DFT results

At the CCSD(T)//ωB97X-D3(BJ) level, the gas-phase ion-pair formation e⁻ + SiEtCl3 → SiCl3⁻ + C2H5⁺ + e⁻ (remark: not checked against measurements) shows a minimum energy thermochemically required for the reaction at 0 K of 9.08 eV.
At the harmonic transition-state theory on rev-vdW-DF2 level, AlH3Cl* → AlH2Cl* + H* on the Al-terminated θ-CuAl2(001) surface (remark: this method missed its lab check on barriers) shows a log10 k_fwd (s⁻¹) at 200 °C of 8.3, a log10 k_fwd (s⁻¹) at 300 °C of 9.3, a log10 k_fwd (s⁻¹) at 400 °C of 10.0 and a lg(k_rev/s⁻¹) at 300 °C, site-normalised, unit coverages of 10.7.
At the HSE06-D3//r2SCAN+rVV10 level, HNMe2 adsorbed on Si0.5Ge0.5(100)-(2×1), with one Cl on each dimer atom (coverage 0.82 per nm², intact) (remark: not checked against measurements; one random arrangement of the alloy; a bond of the surface opens) shows a ΔE_ads (negative means binding) of -0.55 eV.
According to LAK on r2SCAN geometries, an O atom (bonded to 1 In and 2 Ga; 3.27 Å from the defect) at an O vacancy holding one H (charge -1; as H on metal; the missing O was bonded to 2 In and 1 Zn; nearest metals In at 1.8 Å, In at 1.8 Å, Zn at 2.0 Å, Ga at 3.0 Å and Ga at 3.4 Å) in InGaZnO4 (amorphous, quench rate = 3 K/ps) (remark: such values missed their lab check; a learned potential made the glass; metals trap two of the electrons, and in HSE06 such forms are almost never as stable as charge +1) has a ¹⁷O QCC (C_Q) of 4.95 MHz.
According to HISS, one H atom captured by and sitting in an O vacancy of amorphous Ga2O3 (Fermi level at the conduction band minimum, against ½O2 and ½H2) (remark: a learned potential made the glass; not checked against measurements) has a formation energy standard deviation among defect sites, charge +1 of 0.47 eV and a formation energy standard deviation among defect sites, charge -1 of 0.45 eV.
According to r2SCAN, aluminum- and silicon-doped Pca2_1 ZrO2 with the two dopants on 6.25% and 3.12% of the cation sites respectively and 1.56% of the O sites vacant for charge compensation (stress-free, one quasi-random Zr29Al2SiO63 cell) (remark: not checked against measurements; the polar phase is strongly distorted) has a Hill average of the bulk modulus, KH of 188 GPa and a shear modulus G (VRH) of 73 GPa.
At the r2SCAN level, a free-standing 2.3 nm thick (111) film of Al (Fm-3m) (10 atomic layers, 300 K, current along [1-21]) (remark: not checked against measurements) shows a G_ball/W (ΔEF = -0.2 eV) of 35.4 G₀/nm, a G_ball/W (ΔEF = -0.1 eV) of 36.4 G₀/nm, a G_ball/W (ΔEF = +0.1 eV) of 36.1 G₀/nm and a G_ball/W (ΔEF = +0.2 eV) of 36.8 G₀/nm.
At the DD-PBE0 on r2SCAN geometries level, amorphous Si3N4 with one added Cu atom (charge +2, Fermi level at mid-gap, mean over cells' lowest sites) (remark: not checked against measurements; a learned potential made the glass; an electronic state is unsure; the guest binds to a flaw of the glass in some cells) shows a solution energy relative to an isolated Cu atom of -0.47 eV.